{"formula": "scheelite calcium tungstate", "case": "+0.75% biaxial strain in the (001) plane", "xc": "r2SCAN", "strain energy per atom [meV atom⁻¹]": 0.807, "average of the two in-plane principal stresses (tension taken as positive) [GPa]": 1.308}
{"formula": "CaYLiS3", "sg": "C2/m", "xc": "r2SCAN", "formation energy from the elements [eV per atom]": -2.2}
{"formula": "NbCoMo4", "sg": "Cmm2", "case": "+2.4% biaxial strain in the (001) plane, other dimensions held", "xc": "r2SCAN", "remark": "without LO-TO splitting", "highest optical phonon frequency at Γ [1/cm]": 249}
{"formula": "MnAu2", "sg": "I4/mmm", "xc": "HSE06", "formation energy from the elements [eV per atom]": -0.3}
{"formula": "VMoSe3Te", "sg": "P3m1", "xc": "r2SCAN+rVV10", "calculated E_gap [eV]": 0.0}
{"formula": "CoRu3Ni4", "sg": "P4/mmm", "case": "on the lattice of CoPt3Ni4", "xc": "WC", "D(E) averaged from about 0.2 eV below to about 0.2 eV above E_F [states/eV per atom]": 1.563, "near-E_F spin polarization [%]": -27.31, "largest atomic spin magnetic moment [μ_B]": 1.886}
{"formula": "Zn2STe", "sg": "P3m1", "case": "+3% uniaxial strain along [0001]", "xc": "N12", "calculated E_gap [eV]": 0.4, "experiment": "unstrained ZnS0.5Te0.5 (alloy): band gap 2.36 eV"}
{"formula": "TaW2Mo", "sg": "Immm", "case": "at 16 GPa", "xc": "HSE06", "lowest zone-center optical phonon frequency (negative if imaginary) [1/cm]": 168.1}
{"formula": "Ca2CuO2F2", "sg": "I4/mmm", "xc": "r2SCAN", "formation energy from the elements [eV per atom]": -2.8}
{"formula": "KAgMgS2", "sg": "P2/c", "xc": "LDA", "remark": "doubtful: it relaxed to a cell whose proportions differ from the given one's by over 8%", "cell volume per atom [Å^3/atom]": 23}
{"formula": "Pb2Mg2STe2Se", "sg": "Amm2", "xc": "r2SCAN", "crystal density [g/cm^3]": 5.834, "average nearest-neighbor distance [Å]": 2.690, "lattice parameter along the a axis [Å]": 4.213, "unit cell dimension b [Å]": 11.58, "lattice parameter c [Å]": 9.673, "mean Pb-site bond distance (CN = 4) [Å]": 3.074}
{"formula": "LaYTl2S4", "sg": "P2/m", "case": "+2.4% biaxial strain in the (001) plane, other dimensions held", "xc": "LDA", "calculated E_gap [eV]": 1.6}
{"formula": "L12 PtCu3", "case": "at 3 GPa", "xc": "PBEsol", "D(E) averaged from about 0.2 eV below to about 0.2 eV above E_F [states/eV per atom]": 0.485}
{"formula": "KBaOH", "sg": "P4/nmm", "xc": "r2SCAN", "cell volume per atom [Å^3/atom]": 22}
{"formula": "HfZrBr8", "sg": "P2", "xc": "LDA", "m_h* (harmonic average over directions) [m_e]": 0.763, "highest zone-center phonon frequency of the computed cell [1/cm]": 294.8}
{"formula": "Cs2KRbS2", "sg": "P-4m2", "xc": "PBEsol", "formation energy from the elements [eV per atom]": -1.0}